We ran DFT-PBE on a neutral W interstitial in LiAlW2O8 in P2 (24-atom cell, from the pure elements) and found that its formation energy is 3.0 eV.